DFT results

Compound & Case & Theory & Remark & Result \\
\hline
an N dangling bond (backed by two Si) with added H near the interface of SiO2 on Si3N4 & 6.0 Å into the amorphous Si3N4 from interface 2 & DFT (r2SCAN) & one site in one model; this method missed its lab check & length of the N-H bond, charge 0 1.028 Å; harmonic N-H bond-stretching frequency, q = 0 3221 cm^-1; anharmonic N–H stretching frequency, charge state 0 2988 cm^-1; harmonic N–D stretching frequency, charge state 0 2354 cm^-1; anharmonically corrected N-D stretch wavenumber for charge state 0 2230 cm^-1 \\
gaseous 4-NCC6H4NH2⁻ & doublet, anion of: 4-aminobenzonitrile & ωB97X-D3(BJ) & more diffuse functions might bind the anion more; the ion is at best metastable & distance between bonded nitrogen and hydrogen atoms 1.016 Å; C-N bond length (min.) 1.172 Å; maximum bond length d$_{max}$(C–N) 1.448 Å; shortest C–C bond length 1.377 Å; longest bond distance R(C–C) 1.453 Å; distance between bonded carbon and hydrogen atoms 1.096 Å \\
N dangling-bond defect (two N–Ga back bonds, one N–Al) after H addition, in the interfacial region of Al$_2$O$_3$ on Al$_{0.25}$Ga$_{0.75}$N(0001) & 1.3 Å inside Al$_{0.25}$Ga$_{0.75}$N from interface 2, Al$_2$O$_3$/Al$_{0.25}$Ga$_{0.75}$N on the (000$\bar{1}$) N face & DFT (r2SCAN) & one site in one model; this method missed its lab check & length of the N-H bond, charge 0 1.022 Å; harmonic N-H bond-stretching frequency, q = 0 3423 cm^-1; anharmonic N–H stretching frequency, charge state 0 3275 cm^-1; harmonic N–D stretching frequency, charge state 0 2501 cm^-1; anharmonically corrected N-D stretch wavenumber for charge state 0 2422 cm^-1 \\